Calculated properties

According to BSE on r2SCAN, Ba3Si4C2 [I4/mcm] (element: C) has a Bethe-Salpeter exciton binding energy Eb of the first C 1s absorption peak of 0.5 eV and a C K-edge linear dichroism of 5.80 Mb.